Compound  System  Theory  Remark  Result
HF attack on a Si(OSiH₃)(OH)₂-OSiH₃ cluster representing SiO₂ with Si–O bond rupture in aqueous medium  6 further explicit waters, etchant at 1 mol/L, associative path  ωB97M-V/C-PCM//B3LYP-D4  this method missed its lab check; in ωB97M-V/SMD it lies below a neighboring minimum, so is no barrier from that side  Gibbs free energy change from the isolated reactants to transition state 3 (silicon–oxygen bond scission) at 25 °C 39.9 kJ/mol
the aqueous cleavage of the Ga-P bond of Ga(OH)2(H2O)-PH2 (a cluster model of GaP) by HF  2 further explicit waters, etchant at 1 mol/L, a path on which the metal first binds the new group  r2SCAN-D4/SMD//B3LYP-D4  this method missed its lab check; in ωB97M-V/SMD it lies below a neighboring minimum, so is no barrier from that side; includes the metal's uptake of water; the metal may hold too few waters  Gibbs free energy change from the isolated reactants to transition state 3 (gallium–phosphorus bond scission) at 25 °C -21.1 kJ/mol
the aqueous cleavage of the Si-N bond of Si(NHSiH3)(OH)2-NHSiH3 (a cluster model of silicon nitride) by HF with H3O⁺  3 further explicit waters, etchant at 1 mol/L, its parts already together, associative path  ωB97M-V/C-PCM//B3LYP-D4  this method missed its lab check; no saddle was found, so a constrained structure stands in for it  Gibbs free energy change from the isolated reactants to transition state 3 (silicon–nitrogen bond scission) at 25 °C -19.4 kJ/mol
aqueous Si-N scission with F⁻ as the etching species (Si(CH₃)(OH)₂-NHSiH₃ cluster for SiCN)  3 further explicit waters, etchant at 1 mol/L, associative path  PBE0-D3(BJ)/SMD//B3LYP-D4  this method missed its lab check; in ωB97M-V/SMD it lies below a neighboring minimum, so is no barrier from that side  TS3 free energy vs. free reactants (H transfer with Si-N bond rupture, 25 °C) 67.0 kJ/mol
reaction of the HF₂⁻ anion with SiH₂(OH)–SnH₃ (model compound for SiGeSn) that cleaves the Si–Sn linkage in water  3 further explicit waters, etchant at 1 mol/L, direct path with no adduct  ωB97M-V/C-PCM//B3LYP-D4  this method missed its lab check; in ωB97M-V/SMD it lies below a neighboring minimum, so is no barrier from that side  Gibbs free energy change at 25 °C from the isolated reactants to the third transition state (transfer of hydrogen) -14.9 kJ/mol
oxidative attack of Br₂ on the Ga–As bond of the GaCl₂(H₂O)–AsH₂ cluster model of GaAs in water  3 further explicit waters, etchant at 1 mol/L, multistep oxidation  ωB97M-V/C-PCM//B3LYP-D4  this method missed its lab check; no saddle was found, so a constrained structure stands in for it; includes the metal's uptake of water; the metal may hold too few waters  ΔG(TS3) vs. separated reactants (As–Br formation, H transfer, 25 °C) -39.4 kJ/mol
reaction in water of the OH⁻ anion with the silicon nitride model compound SiH(OH)₂-NHSiH₃ to break the Si–N bond  3 further explicit waters, etchant at 1 mol/L, associative path  ωB97M-V/SMD//B3LYP-D4  this method missed its lab check; in ωB97M-V/SMD it lies below a neighboring minimum, so is no barrier from that side  Gibbs free energy change from the isolated reactants to transition state 3 (silicon–nitrogen bond scission) at 25 °C 32.3 kJ/mol
aqueous Ge-Si scission with F⁻ as the etching species (GeH₂(OH)-SiH₃ cluster for SiGe)  3 further explicit waters, etchant at 1 mol/L, associative path  DLPNO-CCSD(T)/CBS//B3LYP-D4 plus ωB97M-V/SMD solvation  this method missed its lab check; no saddle was found, so a constrained structure stands in for it; in ωB97M-V/SMD it lies below a neighboring minimum, so is no barrier from that side  Gibbs free energy of TS3 (Ge-O bond formation) relative to the separated reactants at 25 °C 140.3 kJ/mol
reaction of the HF₂⁻ anion with SiF₃–OSi(OH)₂F (model compound for SiO₂) that cleaves the Si–O linkage in water  3 further explicit waters, etchant at 1 mol/L, associative path  r2SCAN-D4/SMD//B3LYP-D4  this method missed its lab check; in ωB97M-V/SMD it lies below a neighboring minimum, so is no barrier from that side  Gibbs free energy change at 25 °C from the isolated reactants to the third transition state (transfer of hydrogen) -59.9 kJ/mol
H₃O⁺-assisted cleavage of the Si–N bond of Si(NHSiH₃)₂(NH₂)-NH₂ (a Si3N4 model cluster) by HF in water  3 further explicit waters, etchant at 1 mol/L, its parts already together, associative path  DLPNO-CCSD(T)/CBS//B3LYP-D4 plus ωB97M-V/SMD solvation  this method missed its lab check; no saddle was found, so a constrained structure stands in for it  Gibbs free energy change from the isolated reactants to transition state 3 (silicon–nitrogen bond scission) at 25 °C -70.2 kJ/mol
the aqueous cleavage of the Si-O bond of SiF3-OSi(OSiH3)3 (a cluster model of SiO2) by HF2⁻  3 further explicit waters, etchant at 1 mol/L, associative path  LC-ωPBE-D3(BJ)/SMD//B3LYP-D4  this method missed its lab check; in ωB97M-V/SMD it lies below a neighboring minimum, so is no barrier from that side  Gibbs free energy change at 25 °C from the isolated reactants to the third transition state (transfer of hydrogen) -39.5 kJ/mol
Ge(OH)₃-SiH₃ + CH3C(O)OOH reaction in water (Ge-Si bond oxidation, cluster model of SiGe)  3 further explicit waters, etchant at 1 mol/L, multistep oxidation  LC-ωPBE-D3(BJ)/SMD//B3LYP-D4  this method missed its lab check; in ωB97M-V/SMD it lies below a neighboring minimum, so is no barrier from that side  Gibbs free energy change from the isolated reactants to transition state 3 (germanium–silicon bond scission) at 25 °C 85.4 kJ/mol
wet-etch step in which aqueous OH⁻ breaks the Si-H bond of SiGe (modeled as the cluster Si(GeH₃)₃-H)  3 further explicit waters, etchant at 1 mol/L, associative path  r2SCAN-D4/SMD//B3LYP-D4  this method missed its lab check; in ωB97M-V/SMD it lies below a neighboring minimum, so is no barrier from that side  Gibbs free energy change at 25 °C from the isolated reactants to the third transition state (transfer of hydrogen) 48.3 kJ/mol
water-induced splitting of the Si–N linkage of Si(NH₂)₃-NHSiH₃ (a molecular model of silicon nitride) in aqueous media  3 further explicit waters, in pure water, associative path  DLPNO-CCSD(T)/CBS//B3LYP-D4 plus ωB97M-V/SMD solvation  this method missed its lab check; in ωB97M-V/SMD it lies below a neighboring minimum, so is no barrier from that side  Gibbs free energy change at 25 °C from the isolated reactants to the third transition state (transfer of hydrogen) 36.6 kJ/mol
the aqueous cleavage of the Si-Ge bond of SiH(OH)2-GeH3 (a cluster model of SiGe) by HF  3 further explicit waters, etchant at 1 mol/L, associative path  ωB97M-V/C-PCM//B3LYP-D4  this method missed its lab check; in ωB97M-V/SMD it lies below a neighboring minimum, so is no barrier from that side  Gibbs free energy change at 25 °C from the isolated reactants to the third transition state (transfer of hydrogen) 30.3 kJ/mol
Si(NHSiH₃)(OSiH₃)(OH)-NHSiH₃ + OH⁻ reaction in water (Si–N cleavage, silicon oxynitride cluster model)  3 further explicit waters, etchant at 1 mol/L, associative path  PBE0-D3(BJ)/SMD//B3LYP-D4  this method missed its lab check; in ωB97M-V/SMD it lies below a neighboring minimum, so is no barrier from that side  Gibbs free energy change from the isolated reactants to transition state 3 (silicon–nitrogen bond scission) at 25 °C 36.9 kJ/mol
reaction of the H₂PO₄⁻ anion with SiF₃–OSi(OH)₃ (model compound for SiO₂) that cleaves the Si–O linkage in water  3 further explicit waters, etchant at 1 mol/L, associative path  r2SCAN-D4/SMD//B3LYP-D4  this method missed its lab check; in ωB97M-V/SMD it lies below a neighboring minimum, so is no barrier from that side  Gibbs free energy change at 25 °C from the isolated reactants to the third transition state (transfer of hydrogen) -22.0 kJ/mol
the aqueous cleavage of the Si-N bond of Si(NH2)2F-NHSiH3 (a cluster model of silicon nitride) by H2O2 (keeping its O-O bond)  3 further explicit waters, etchant at 1 mol/L, associative path  ωB97M-V/SMD//B3LYP-D4  this method missed its lab check; in ωB97M-V/SMD it lies below a neighboring minimum, so is no barrier from that side  Gibbs free energy of TS3 (2 H transfers) relative to the separated reactants at 25 °C 45.8 kJ/mol; Gibbs free energy change at 25 °C from the separated reactants to transition state 4 (H-transfer step) -9.8 kJ/mol; Gibbs energy of the sixth transition state relative to the separated reactants (H transfer, 25 °C) -11.0 kJ/mol
H₃O⁺-promoted hydrolysis of the Si–N bond of the Si3N4 model cluster SiF₃-NH₂ in water  3 further explicit waters, etchant at 1 mol/L, associative path  ωB97M-V/C-PCM//B3LYP-D4  this method missed its lab check; a structure keeps a stray imaginary mode; probably too high, as the hydronium must stay beside the bond  Gibbs free energy change at 25 °C from the isolated reactants to the third transition state (transfer of hydrogen) -12.3 kJ/mol
Si-Si bond scission (Si cluster model: SiH₂(SiH₃)-SiH₃, etchant: aqueous HO₂⁻, O-O bond unbroken)  3 further explicit waters, etchant at 1 mol/L, associative path  DLPNO-CCSD(T)/CBS//B3LYP-D4 plus ωB97M-V/SMD solvation  this method missed its lab check; in ωB97M-V/SMD it lies below a neighboring minimum, so is no barrier from that side  Gibbs free energy change at 25 °C from the isolated reactants to the third transition state (transfer of hydrogen) 60.5 kJ/mol
Si–O bond cleavage in Si(OH)F₂-OSi(OH)₃ (SiO₂ cluster model) by HF₂⁻ and NH₄⁺ in aqueous solution  3 further explicit waters, etchant at 1 mol/L, its parts already together, associative path  ωB97M-V/C-PCM//B3LYP-D4  this method missed its lab check; in ωB97M-V/SMD it lies below a neighboring minimum, so is no barrier from that side  Gibbs free energy change at 25 °C from the isolated reactants to the third transition state (transfer of hydrogen) -1.3 kJ/mol
the aqueous cleavage of the Ge-O bond of Ge(OH)2F-OGe(OH)3 (a cluster model of GeO2) by acid hydrolysis with H3O⁺  3 further explicit waters, etchant at 1 mol/L, associative path  ωB97M-V/C-PCM//B3LYP-D4  this method missed its lab check; in ωB97M-V/SMD it lies below a neighboring minimum, so is no barrier from that side; probably too high, as the hydronium must stay beside the bond  Gibbs free energy change at 25 °C from the isolated reactants to the third transition state (transfer of hydrogen) 43.5 kJ/mol
the aqueous cleavage of the Si-N bond of SiH3-NHSiH3 (a cluster model of hydrogen-rich nitride or polysilazane) by water  3 further explicit waters, in pure water, associative path  r2SCAN-D4/SMD//B3LYP-D4  this method missed its lab check; a structure keeps a stray imaginary mode  Gibbs energy of the third transition state relative to the separated reactants (Si-N breaks and Si-O breaks, 25 °C) 86.5 kJ/mol
HCl attack on a GeF₃-OGe(OH)₃ cluster representing GeO₂ with Ge–O bond rupture in aqueous medium  3 further explicit waters, etchant at 1 mol/L, its parts already together, associative path  PBE0-D3(BJ)/SMD//B3LYP-D4  this method missed its lab check; in ωB97M-V/SMD it lies below a neighboring minimum, so is no barrier from that side  Gibbs free energy change at 25 °C from the isolated reactants to the third transition state (transfer of hydrogen) -29.6 kJ/mol